tetragonal CaCrMnP$_2$ in #119, (100)-plane biaxial strain: +3% | BLYP | net magnetic moment μ: 0.61 Bohr magnetons per atom
CaPbF6 in R-3 | DFT (r2SCAN) (remark: doubtful) | directionally averaged hole effective mass (harmonic mean): 3.630 m_e
Zr4CN in Cmmm, +1% biaxial strain in the (010) plane | TM | DOS within ~0.2 eV of E$_F$: 0.595 states/eV per atom | direction-averaged in-plane stress σ$_{ip}$ (positive for tension): 3.557 GPa
monoclinic AlGaSe$_3$ in #9 | DFT (r2SCAN) | cell volume per atom: 28.0 Å³/atom